the gas-phase reaction Ru(iPr-amd)2(CO)2 → Ru(iPr-amd)2(CO) + CO, iPr-amd: N,N'-diisopropylacetamidinato; r2SCAN-D4//PBE0-D3(BJ) (remark: this method missed its lab check); bond dissociation enthalpy at 298 K: 220.3 kJ/mol
gas-phase reaction GaH2(NH2) → GaH2 + NH2; CCSD(T)//PBE0-D3(BJ) (remark: not checked against measurements); bond dissociation enthalpy at 298 K: 397.3 kJ/mol
gas-phase reaction SnMe3(iBu) → SnMe3 + iBu; ωB97M(2)//PBE0-D3(BJ); bond dissociation enthalpy at 298 K: 287.0 kJ/mol
the gas-phase reaction Pt(CO)3(PEt3) → Pt(CO)2(PEt3) + CO; r2SCAN-D4//PBE0-D3(BJ) (remark: not checked against measurements); bond dissociation enthalpy at 298 K: 90.2 kJ/mol
gas-phase reaction Mg(SiH3)Cl → MgCl + SiH3; ωB97M-V//PBE0-D3(BJ) (remark: not checked against measurements); bond dissociation enthalpy at 298 K: 256.3 kJ/mol; reaction Gibbs free energy at 298 K and 1 bar: 214 kJ/mol; reaction Gibbs free energy at 500 K and 1 bar: 184 kJ/mol; reaction Gibbs free energy at 700 K and 1 bar: 155 kJ/mol
gas-phase reaction InH3(NH3) → InH3 + NH3; ωB97M-V//PBE0-D3(BJ) (remark: this method missed its lab check); bond dissociation enthalpy at 298 K: 71.9 kJ/mol; reaction Gibbs free energy at 298 K and 1 bar: 36 kJ/mol; reaction Gibbs free energy at 500 K and 1 bar: 12 kJ/mol; reaction Gibbs free energy at 700 K and 1 bar: -12 kJ/mol
the gas-phase reaction ZrF4(AsH3) → ZrF4 + AsH3; ωB97M-V//PBE0-D3(BJ) (remark: not checked against measurements); bond dissociation enthalpy at 298 K: 27.5 kJ/mol; reaction Gibbs free energy at 298 K and 1 bar: -9 kJ/mol; reaction Gibbs free energy at 500 K and 1 bar: -36 kJ/mol; reaction Gibbs free energy at 700 K and 1 bar: -63 kJ/mol
gas-phase reaction In(OiPr) → In + OiPr; r2SCAN-D4//PBE0-D3(BJ) (remark: not checked against measurements; spin-orbit coupling is treated only roughly); bond dissociation enthalpy at 298 K: 327.8 kJ/mol
gas-phase reaction ZrCp(OEt)3 → ZrCp(OEt)2 + OEt; r2SCAN-D4//PBE0-D3(BJ) (remark: not checked against measurements); bond dissociation enthalpy at 298 K: 423.4 kJ/mol
gas-phase reaction SbMe2Cl → SbMe2 + Cl; ωB97M(2)//PBE0-D3(BJ); bond dissociation enthalpy at 298 K: 347.8 kJ/mol
gas-phase reaction Ga(SiMe3)Cl2 → GaCl2 + SiMe3; r2SCAN-D4//PBE0-D3(BJ) (remark: not checked against measurements); bond dissociation enthalpy at 298 K: 285.3 kJ/mol
gas-phase reaction Al(iPrCp)3 → Al(iPrCp)2 + iPrCp; r2SCAN-D4//PBE0-D3(BJ) (remark: not checked against measurements); bond dissociation enthalpy at 298 K: 254.7 kJ/mol
gas-phase reaction LaCp2(NCO) → LaCp2 + NCO; ωB97M(2)//PBE0-D3(BJ) (remark: not checked against measurements); bond dissociation enthalpy at 298 K: 513.9 kJ/mol
the gas-phase reaction SiH2F2 → SiHF2 + H; ωB97M-V//PBE0-D3(BJ); bond dissociation enthalpy at 298 K: 403.8 kJ/mol; reaction Gibbs free energy at 298 K and 1 bar: 367 kJ/mol; reaction Gibbs free energy at 500 K and 1 bar: 341 kJ/mol; reaction Gibbs free energy at 700 K and 1 bar: 314 kJ/mol
gas-phase reaction InH3 → InH2 + H; CCSD(T)//PBE0-D3(BJ) (remark: not checked against measurements); bond dissociation enthalpy at 298 K: 301.3 kJ/mol
gas-phase reaction CH2Cl2 → CHCl2 + H; ωB97M(2)//PBE0-D3(BJ); bond dissociation enthalpy at 298 K: 401.9 kJ/mol
gas-phase reaction Ir(EtCp)(CO)2 → Ir(EtCp)(CO) + CO; PBE0-D3(BJ) (remark: not checked against measurements; a ground state's spin is unsure); bond dissociation enthalpy at 298 K: 297.2 kJ/mol; reaction entropy at a temperature of 298 K and a pressure of 1 bar: 168 J/(mol K)
gas-phase reaction Ti(NHMe)(OMe)3 → Ti(OMe)3 + NHMe; r2SCAN-D4//PBE0-D3(BJ) (remark: not checked against measurements); bond dissociation enthalpy at 298 K: 313.9 kJ/mol
gas-phase reaction Mo(OiPr)4 → Mo(OiPr)3 + OiPr; PBE0-D3(BJ) (remark: not checked against measurements; a ground state's spin is unsure); bond dissociation enthalpy at 298 K: 310.7 kJ/mol; reaction entropy at a temperature of 298 K and a pressure of 1 bar: 198 J/(mol K)
the gas-phase reaction GaMe3(NMe3) → GaMe3 + NMe3; r2SCAN-D4//PBE0-D3(BJ) (remark: this method missed its lab check); bond dissociation enthalpy at 298 K: 85.5 kJ/mol
gas-phase reaction Pt(dmap)2 → Pt(dmap) + dmap, dmap: 1-dimethylamino-2-propoxo; r2SCAN-D4//PBE0-D3(BJ) (remark: not checked against measurements); bond dissociation enthalpy at 298 K: 487.6 kJ/mol
gas-phase reaction In(NMe2)(OH)2 → In(NMe2)(OH) + OH; r2SCAN-D4//PBE0-D3(BJ) (remark: not checked against measurements); bond dissociation enthalpy at 298 K: 320.9 kJ/mol
gas-phase reaction Ti(NCO)4 → Ti(NCO)3 + NCO; r2SCAN-D4//PBE0-D3(BJ) (remark: not checked against measurements); bond dissociation enthalpy at 298 K: 420.9 kJ/mol
gas-phase reaction SiMe2 → SiMe + Me; r2SCAN-D4//PBE0-D3(BJ); bond dissociation enthalpy at 298 K: 287.3 kJ/mol
gas-phase reaction Ru(C6H6)(dmbd) → Ru(C6H6) + dmbd, dmbd: 2,3-dimethylbutadiene; CCSD(T)//PBE0-D3(BJ) (remark: not checked against measurements); bond dissociation enthalpy at 298 K: 376.8 kJ/mol
gas-phase reaction AlF3(NH2Me) → AlF3 + MeNH2; r2SCAN-D4//PBE0-D3(BJ) (remark: this method missed its lab check); bond dissociation enthalpy at 298 K: 183.8 kJ/mol
gas-phase reaction Si(CH2tBu)Cl3 → SiCl3 + CH2tBu; CCSD(T)//PBE0-D3(BJ); bond dissociation enthalpy at 298 K: 378.3 kJ/mol
the gas-phase reaction PtCl2(PMe3)2 → PtCl(PMe3)2 + Cl; CCSD(T)//PBE0-D3(BJ) (remark: not checked against measurements); bond dissociation enthalpy at 298 K: 381.9 kJ/mol
gas-phase reaction Co(acac)2 → Co(acac) + acac, acac: acetylacetonato; r2SCAN-D4//PBE0-D3(BJ) (remark: not checked against measurements); bond dissociation enthalpy at 298 K: 434.2 kJ/mol
gas-phase reaction Co(CO)2(NO)(OH2) → Co(CO)(NO)(OH2) + CO; r2SCAN-D4//PBE0-D3(BJ) (remark: this method missed its lab check; the functionals disagree widely); bond dissociation enthalpy at 298 K: 159.1 kJ/mol
gas-phase reaction MoO2Cl2(PMe3) → MoO2Cl2 + PMe3; ωB97M(2)//PBE0-D3(BJ) (remark: this method missed its lab check); bond dissociation enthalpy at 298 K: 99.9 kJ/mol
gas-phase reaction BMe → B + Me; PBE0-D3(BJ) (remark: not checked against measurements); bond dissociation enthalpy at 298 K: 385.6 kJ/mol; reaction entropy at a temperature of 298 K and a pressure of 1 bar: 125 J/(mol K)